| Compound | Symmetry | System | Method | Remark | Result |
|---|---|---|---|---|---|
| tetragonal Al4GaAs4Sb | I-4m2 | - | LDA | - | formation energy -0.4 eV atom⁻¹ |
| tetragonal Ga3Cu3SiSe8 | P-4 | - | HSE06 | - | cell volume per atom 23 Å^3/atom |
| HfAuPtZn | F-43m | - | PBEsol | - | lowest zone-center optical phonon frequency (negative if imaginary) 73.08 cm^-1 |
| tetragonal WBaSe4 | I4_1/amd | ε_biax = -2% in the (001) plane | DD-RSH-CAM | - | calculated band gap Eg 2.1 eV |
| trigonal Ca3SSe2 | P-3m1 | P = 1 GPa | MS2 | - | cell volume per atom 25 Å^3/atom |
| RuPdSi | F-43m | - | PET-OMat-S (machine-learned potential) | - | incompressibility 185 GPa |
| tetragonal Ga2Au2Ba | I4/mmm | - | vdW-DF-C09 | without LO-TO splitting | highest Γ-point phonon frequency 165 cm^-1 |
| tetragonal ZnBeSi2As4 | I-4 | - | PET-MAD-S 1.6 (machine-learned potential) | - | Hill-averaged shear modulus GH 51.56 GPa; E_VRH 125.4 GPa; C11 120.5 GPa; C12 49.80 GPa; C13 50.09 GPa; C33 121.5 GPa |
| tetragonal Pb3W4La2SiC2 | I4mm | - | mBEEF | - | formation energy 0.1 eV atom⁻¹ |
| monoclinic B4As3P | Cm | - | GFN1-xTB (tight binding) | - | cell volume per atom 13 Å^3/atom |
| rhombohedral FeInB2O6 | R-3 | -1% uniaxial strain parallel to [11-20] | MACE-MPA-0 (machine-learned potential) | not the ground state | lowest zone-center optical phonon frequency (negative if imaginary) 165.7 cm^-1 |
| Ni2CuSb | Fm-3m | - | HSE06 | - | lowest zone-center optical phonon frequency (negative if imaginary) 158.9 cm^-1 |
| SrCu2SiS4 | I-42m | +3.6% biaxial strain in the (001) plane | r2SCAN | - | cell volume per atom 20 Å^3/atom |
| Ti2YS | R3m | - | SevenNet-l3i5 (machine-learned potential) | without LO-TO splitting | highest Γ-point phonon frequency 410 cm^-1 |
| cubic Cr2Hf | Fd-3m | - | PBEsol | - | lowest zone-center optical phonon frequency (negative if imaginary) 164.8 cm^-1 |
| triclinic MoMnTa8 | P-1 | P = 2.5 GPa | r2SCAN | - | longest Mn bond length in the first coordination shell 2.706 Å; volumetric strain -1.146 % |